Computed values

rev-vdW-DF2 predicts that atomic nitrogen adsorbed on the aluminum-terminated (100) surface of RuAl (5.6 N/nm² adlayer (4 per cell), weakest-bound atom in its most stable position, in the presence of the other adatoms) has a vertical offset of N above the highest atoms of the clean substrate of 0.40 Å, a r(N–nearest Al) of 1.81 Å, a r(N–nearest Ru) of 2.17 Å, a r(N···N) to the closest other N in the layer of 2.95 Å and a Bader charge on N of -1.70 e.

r2SCAN predicts that the 96 O atoms in amorphous InGaZnO4 generated with a cooling rate of 3 K/ps (pristine, quenched model 1) (remark: not checked against measurements; a learned potential made the glass) has a mean initial-state ΔEB(O 1s) of the 6 atoms bonded to 1 In, 2 Ga and 1 Zn (vs. mean of all O) of 0.09 eV, a mean initial-state ΔEB(O 1s) of the 10 atoms bonded to 1 In, 1 Ga and 1 Zn (vs. mean of all O) of -0.11 eV, a mean initial-state ΔEB(O 1s) of the 13 atoms bonded to 1 In, 1 Ga and 2 Zn (vs. mean of all O) of 0.26 eV and a mean O 1s core-level binding-energy shift in the initial-state approximation for the 4 sites coordinated by 1 In and 3 Zn, referenced to the mean of all O sites of -0.13 eV.

r2SCAN+rVV10 gives tetragonal (P42/nmc) ZrO2 doped with Al on 6.25% of the cation sites, with compensating vacancies on 1.56% and uncompensated vacancies on 1.56% of the O sites (fully relaxed, single Zr30Al2O62 SQS) (remark: this method missed its lab check) an average clamped static dielectric constant of 40.6, a minimum principal static dielectric constant (clamped, constant strain) of 19.6, an intermediate principal static κ at fixed strain of 46.2 and a largest principal static dielectric constant at fixed strain of 55.9.

transition-state theory on r2SCAN+rVV10 predicts that the reaction Sc-O + H2O → Sc-OH + H-O of one molecule with one Sc-O bond in Sc2O3 with an amorphous structure (at one 2.11 Å bond picked for a low transition state and for a low product, with the attacked Sc bonded to 6 O, and the leaving O to 4 Sc at angles of 101°, 104° and 113° to the bond) (remark: not checked against measurements; a learned potential made the glass; may be several orders of magnitude too high; the search is unsure in glasses with a metal; the attacked bond doesn't fully break; no tunnelling or back reaction) has a log10 of the reaction rate constant k in s⁻¹ at 25 °C, starting from the molecular precursor state beside the bond of 3.9 and a log10(r/s⁻¹) for the per-bond rate r at 25 °C and an equilibrium gas pressure of 1 bar of 3.9.

HSE06 (relaxed in HSE06) + transition-state theory with r2SCAN prefactors predicts that interstitial H in amorphous Ga-Zn oxide (Ga:Zn = 5:1) (174-atom sample no. 1) (remark: a learned potential made the glass; the activation energy is too high, to judge by measurements) has a lg(D / cm² s⁻¹) at 100 °C for q = +1 of -19.9, a lg(D / cm² s⁻¹) at 200 °C for q = +1 of -16.1, a lg(D / cm² s⁻¹) at 300 °C for q = +1 of -13.5 and a lg(D / cm² s⁻¹) at 400 °C for q = +1 of -11.7.

HISS predicts that interstitial O in amorphous In-Ga-Zn oxide (In:Ga:Zn = 1:1:2) (mean over sites, Fermi level at the conduction band minimum, against ½O2) (remark: a learned potential made the glass; not checked against measurements, and a related check on crystals missed) has an E_f (q = 0) of 0.87 eV and an E_f (q = -2) of -1.95 eV.

CCSD(T)//PBE0-D3(BJ) gives the gas-phase reaction GeHEt3 → GeEt3 + H a reaction enthalpy for bond cleavage at 298 K of 360.3 kJ/mol.

PBEsol predicts that V2IrB2 (Pnnm) (at the r2SCAN equilibrium geometry, lattice constants ordered c < a < b) has a ρλ along the a axis at constant λ of 20.6 ×10⁻¹⁶ Ω m², a (ρ₀λ)_b, constant mean free path of 13.6 ×10⁻¹⁶ Ω m², a ρλ along the c axis at constant λ of 9.58 ×10⁻¹⁶ Ω m² and a ratio λ/⟨σ⟩ of mean free path to direction-averaged conductivity (constant λ) of 13.3 ×10⁻¹⁶ Ω m².